Computed values

1. Li2(BF4)F (I41/amd): PBE net magnetization 0.0 Bohr magnetons per atom